First-principles data

| Crystal | Space group | System | lab value | Functional | Remark | Highest phonon wavenumber at q = 0 (without LO–TO splitting) [cm^-1] |
|---|---|---|---|---|---|---|
| Li$_2$S$_4$SiZn | I$\bar{4}$2m, tetragonal | - | - | vdW-DF2 | without LO-TO splitting | 480 |
| BaN$_8$OSi$_6$ | Imm2, orthorhombic | under 6 GPa pressure | - | r²SCAN | without LO-TO splitting | 1186 |
| Sr2IrNiO6 | I4/m | - | - | GGA-PBEsol | without LO-TO splitting | 704 |
| AuBrCO | Pmmn, orthorhombic | - | - | r2SCAN+D3(BJ) | without LO-TO splitting | 2187 |
| LaLi$_2$S$_3$ | P$\bar{3}$m1, trigonal | - | - | PET-OMat-S (machine-learned potential) | without LO-TO splitting | 251 |
| Ga$_2$MnNi$_3$ | P$\bar{3}$m1, trigonal | (0001) biaxial strain, ε = +0.75% | - | GGA-PBEsol | without LO-TO splitting | 262 |
| ordered Ga$_{0.4}$Al$_{0.6}$As | I$\bar{4}$m2, tetragonal | - | - | r²SCAN | without LO-TO splitting | 395 |
| Ca$_2$O$_5$Sc$_2$ | P4/mmm, tetragonal | - | - | HSE | without LO-TO splitting | 797 |
| Ca6ZrSe8 | Fm-3m | -2.25% biaxial strain in the (001) plane, other dimensions held | - | r²SCAN | without LO-TO splitting | 277 |
| AlGe$_5$Ni$_4$Rh$_2$ | I4/mmm, tetragonal | - | - | r²SCAN | without LO-TO splitting | 308 |
| ScNiF6 | R-3 | - | - | PET-OMat-S (machine-learned potential) | without LO-TO splitting | 637 |
| HgZn2SeTe2 | P3m1 | - | - | PET-MAD-S 1.6 (machine-learned potential) | without LO-TO splitting | 213 |
| A15 Ta3Au | Pm-3n | - | - | PET-OMat-S (machine-learned potential) | without LO-TO splitting | 221 |
| MnP$_2$RhSr | I$\bar{4}$m2, tetragonal | - | - | GGA-PBEsol | without LO-TO splitting | 400 |
| W2N | R-3m | at 8 GPa | - | HISS+SOC | without LO-TO splitting | 704 |
| GaNiPtSc | P$\bar{6}$m2, hexagonal | - | - | HSE | without LO-TO splitting | 257 |
| Al$_3$AsInP$_2$Sb | Amm2, orthorhombic | - | - | PET-MAD-S 1.6 (machine-learned potential) | without LO-TO splitting | 387 |
| Cd$_2$MgSe$_3$ | Cmc2$_1$, orthorhombic | (001) biaxial strain, ε = -2% | - | r²SCAN | without LO-TO splitting | 291 |
| O$_2$Ti | Ibam, orthorhombic | - | O2Ti (rutile, P42/mnm): highest zone-centre phonon = 826 cm⁻¹ (B2g, highest Raman-active mode) | r²SCAN | without LO-TO splitting | 991 |
| ordered Bi$_2$Te$_{0.5}$Se$_{2.5}$ | Cm, monoclinic | - | - | PET-MAD-S 1.6+D3(BJ) (machine-learned potential) | without LO-TO splitting | 174 |
| GeSi5 | I-4m2 | -1% uniaxial strain along [110] | - | GGA-PBEsol | without LO-TO splitting | 498 |
| Ag7Sn | Fm-3m | +1.5% biaxial strain in the (111) plane | - | r²SCAN | without LO-TO splitting | 161 |
| Al$_3$Pd$_2$Y | P6/mmm, hexagonal | - | - | GGA-PBEsol | without LO-TO splitting | 460 |
| CuNiP$_2$Sr | I$\bar{4}$m2, tetragonal | - | - | PET-OMat-S (machine-learned potential) | without LO-TO splitting | 300 |